- Mg₃AsN [R-3c]: r2SCAN mean Bader charge (Mg) 1.67 e, mean Bader charge (As) -2.46 e, mean Bader charge (N) -2.54 e
- NaCuNiF6 [P-31c]: r²SCAN+U mean Bader charge (Na) 0.92 e, mean Bader charge (Cu) 1.75 e, mean Bader charge (Ni) 1.50 e, mean Bader charge (F) -0.70 e
- Mg6GaSn5 [P2/m]: r2SCAN mean Bader charge (Mg) 1.48 e, mean Bader charge (Ga) -1.25 e, mean Bader charge (Sn) -1.52 e
- Zn₃Ag₂Gd [P6/mmm]: r2SCAN mean Bader charge (Gd) 1.55 e, mean Bader charge (Ag) -0.62 e, mean Bader charge (Zn) -0.11 e
- YWFe11 [Imm2]: r2SCAN mean Bader charge (Y) 1.67 e, mean Bader charge (W) 0.16 e, mean Bader charge (Fe) -0.17 e
- Ba2Cu6GaSi [R-3m]: r2SCAN mean Bader charge (Ba) 1.22 e, mean Bader charge (Cu) -0.32 e, mean Bader charge (Ga) -0.35 e, mean Bader charge (Si) -0.14 e
- ScMgAuAl [F-43m]: r2SCAN mean Bader charge (Sc) 1.47 e, mean Bader charge (Mg) 1.58 e, mean Bader charge (Au) -2.17 e, mean Bader charge (Al) -0.87 e
- Bi₂HfCa [R-3m]: r²SCAN+rVV10 mean Bader charge (Ca) 1.38 e, mean Bader charge (Hf) 1.57 e, mean Bader charge (Bi) -1.48 e
- Al₂ZnFe₅ [I4/mmm]: r2SCAN mean Bader charge (Fe) -0.50 e, mean Bader charge (Zn) -0.09 e, mean Bader charge (Al) 1.30 e
- Ti6NiS2 [P-62m]: r2SCAN mean Bader charge (Ti) 0.97 e, mean Bader charge (Ni) -2.21 e, mean Bader charge (S) -1.80 e
- LiFeH₂P₂O₆ [I-42d]: r²SCAN+U mean Bader charge (Li) 0.91 e, mean Bader charge (Fe) 2.06 e, mean Bader charge (H) -0.57 e, mean Bader charge (P) 3.67 e, mean Bader charge (O) -1.53 e
- MgAgCs₂F₆ [P4/mmm]: r2SCAN mean Bader charge (Cs) 0.91 e, mean Bader charge (Ag) 1.26 e, mean Bader charge (Mg) 1.80 e, mean Bader charge (F) -0.81 e